Calculated properties

* amorphous SiO₂ on an amorphous InGaZnO₄ substrate (structural model 2), added N atom (bonded to 1 H at 1.01 Å and 2 Si at 1.69 to 1.70 Å; 5.9 Å into the amorphous SiO2 from the other interface) at an O vacancy with added NH (charge 0; 6.3 Å into the amorphous SiO2 from the interface) in a stack: HSE06 ΔSCF (remark: atoms' shifts narrowly missed their lab check; one small model of the interface) N 1s core-electron binding energy (CEBE) relative to E_v of amorphous InGaZnO₄, after one-point calibration to experiment 395.68 eV
* hydroxylated hexagonal La2O3(0001), with 10.0 OH per nm², N atom (in C6H19N3OTa; bonded to 2 C and Ta) of the adsorbed product of the step O-Ta(NMe2)4* + H2O → O-Ta(NMe2)3(OH)* + HNMe2 (earlier: Ta(NMe2)5 binds at O-H and loses NMe2 as HNMe2), coverage 0.83 per nm²: PBEsol ΔSCF on r²SCAN+rVV10 geometries (remark: its lab check passed, but had no case like this; one of several forms of this termination; the surface is metastable, as it has a lower form; the product may have lower forms; a little less sure, as it converged slowly) E_B(N 1s) (adsorbate-free surface E_vac = 0, calibrated to one experimental line) 401.05 eV
* (110) surface of molybdenum with a 2×1 superstructure of oxygen in threefold hollows at half-monolayer coverage, N atom (in C8H21N2Si; bonded to 2 C and Si; one of 2 alike) of reacted SiH2(NEt2)2 (split into C8H21N2Si (on O) and H (on Mo)), coverage 0.55 × 10¹⁴ cm⁻²: PBEsol ΔSCF on r²SCAN+rVV10 geometries (remark: its lab check passed, but had no case like this; other products may be lower) N 1s core-level binding energy relative to E_F (calibrated against one experimental peak) 398.23 eV
* monoclinic HfO₂(010) sandwiched between TiN(001) electrodes, N atom (bonded to 6 Ti at 2.02 to 2.15 Å; 3.0 Å from the defect's centre; 2.1 Å into the electrode from the electrode's outer plane) at C on N's site (in the electrode's outer plane) in a stack: r²SCAN ΔSCF (remark: atoms' shifts narrowly missed their lab check; one small model of the interface; the stack has a lower, rebuilt form) N 1s BE (vs. E_F, calibrated to one measured line) 397.19 eV, E_B(N 1s) − mean E_B(N 1s, defect-free electrode interior) 0.16 eV
* fluorinated wurtzite ZnO(101̄0) (F coverage 11.9 nm⁻²), N atom (bonded to 2 C and Si, and to Zn of the surface) of intact adsorbed SiMe3(NMe2), coverage 0.75 × 10¹⁴ cm⁻²: HSE06 ΔSCF on r²SCAN+rVV10 geometries (remark: its lab check passed, but had no case like this; the surface is metastable, as it has a lower form; a bond of the surface opens) E_B(N 1s) (adsorbate-free surface E_vac = 0, calibrated to one experimental line) 406.24 eV
* SiO2 on Si(110), added N atom (bonded to 2 H at 1.01 Å and 1 Si at 1.70 Å; 2.0 Å into the amorphous SiO2 from the interface) at a Si dangling bond (backed by two O and one Si) with added NH2 (charge 0; 1.7 Å into the amorphous SiO2 from the interface) in a stack: PBEsol ΔSCF on HSE06 geometries (remark: atoms' shifts narrowly missed their lab check; one small model of the interface) Si-VBM-referenced N 1s binding energy E_b with single-line calibration to experiment 397.88 eV
* GaN(101̄0) with 1 ML of NH₂ on Ga and 1 ML of H on N (1 ML = one per top-layer atom of that element), surface N atom (bonded to 2 H, and to O of the adsorbate; donating an H bond to N; 1.8 Å above the adsorbate-free surface's top heavy atom) beside reacted O3 (split into H2NO (with NH2 from the slab, with no bond to the surface) and O2 (on Ga)), coverage 1.01 × 10¹⁴ cm⁻²: HSE06 ΔSCF on r²SCAN+rVV10 geometries (remark: its lab check passed, but had no case like this; other products may be lower; less sure, as electrons probably drifted into a level that the hole pulls down) E_B(N 1s) (adsorbate-free surface E_vac = 0, calibrated to one experimental line) 404.87 eV, nitrogen 1s core-electron binding energy shift (ΔCEBE) from the same level in the substrate 3.69 eV
* α-Al₂O₃ (0001) (hydroxylated, bridging OH: 15.3 nm⁻²), N atom (in C7H11NZr; bonded to 2 C and Zr; accepting an H bond from O) of the adsorbed product of the step O-H* + O-Zr(C5H5)(NMe2)2* → (O)2Zr(C5H5)(NMe2)* + HNMe2 (earlier: ZrCp(NMe2)3 binds at O-H and loses NMe2 as HNMe2), coverage 0.73 × 10¹⁴ cm⁻²: PBEsol ΔSCF on r²SCAN+rVV10 geometries (remark: its lab check passed, but had no case like this; the product may have lower forms) E_B(N 1s) (adsorbate-free surface E_vac = 0, calibrated to one experimental line) 401.70 eV
* bare AlN(10-10), surface N atom (bonded to 3 Al, and to Al of the adsorbate; level with the adsorbate-free surface's top heavy atom) beside reacted AlMe2(OiPr) (split into C4H10AlO (on Al and N) and CH3 (on Al)), coverage 0.59 per nm²: r²SCAN ΔSCF on r²SCAN+rVV10 geometries (remark: its lab check passed, but had no case like this; other products may be lower) E_B(N 1s) (adsorbate-free surface E_vac = 0, calibrated to one experimental line) 401.07 eV, nitrogen 1s core-electron binding energy shift (ΔCEBE) from the same level in the substrate -0.04 eV, ΔBE_initial(N 1s) vs. substrate peak -0.16 eV, screening component of the substrate-referenced nitrogen 1s binding-energy shift 0.12 eV
* bare TiN(100), surface N atom (bonded to 5 Ti, and to Si of the adsorbate; 0.2 Å above the adsorbate-free surface's top heavy atom) beside the adsorbed product of the step SiH2(NEt2)2 → SiH2(NEt2)* + NEt2*, coverage 0.86 per nm²: r²SCAN ΔSCF on r²SCAN+rVV10 geometries (remark: its lab check passed, but had no case like this; the program warned about the relaxation's electronic state; the product may have lower forms) N 1s core-level binding energy relative to E_F (calibrated against one experimental peak) 397.86 eV, nitrogen 1s core-electron binding energy shift (ΔCEBE) from the same level in the substrate 0.64 eV, ΔBE_initial(N 1s) vs. substrate peak 0.28 eV, screening component of the substrate-referenced nitrogen 1s binding-energy shift 0.36 eV
* aminated monoclinic HfO₂(001) slab with 3.8 NH₂ and 3.8 OH per nm², both in bridge sites, surface N atom (bonded to 3 H and Hf; 1.0 Å above the adsorbate-free surface's top heavy atom) beside reacted H2O (split into OH (on Hf) and H (on N)), coverage 0.95 × 10¹⁴ cm⁻²: PBEsol ΔSCF on r²SCAN+rVV10 geometries (remark: its lab check passed, but had no case like this; the surface is metastable, as it has a lower form; other products may be lower) E_B(N 1s) (adsorbate-free surface E_vac = 0, calibrated to one experimental line) 405.00 eV
* Ru(0001) surface with a monolayer of hydrogen adsorbed at fcc hollow sites, N atom (in C8H22N2Si; bonded to H, C and Si) of reacted SiH2(NHtBu)2 (turned into C8H23N2Si (with H from the slab, on Ru)), coverage 0.63 × 10¹⁴ cm⁻²: PBEsol ΔSCF on r²SCAN+rVV10 geometries (remark: its lab check passed, but had no case like this; other products may be lower) N 1s core-level binding energy relative to E_F (calibrated against one experimental peak) 398.56 eV